| compound | symmetry | case | method | result |
|---|---|---|---|---|
| Na2BeSiO4 | P21/c | interstitial O | DFT-HSE06 | (0/+) thermodynamic transition level above the valence band edge 1.04 eV; (0/+) thermodynamic transition level below the conduction band edge 5.49 eV; (-/0) thermodynamic transition level above the valence band edge 3.92 eV; (-/0) thermodynamic transition level below the conduction band edge 2.60 eV; (2-/-) thermodynamic transition level above the valence band edge 4.36 eV; (2-/-) thermodynamic transition level below the conduction band edge 2.16 eV |
| Fr3Lu(PO4)2 | P-3m1 | Zr at the Lu position (ZrLu) | r2SCAN with HSE06 band edges | (0/+) thermodynamic transition level above the valence band edge 4.88 eV; (0/+) thermodynamic transition level below the conduction band edge 1.20 eV |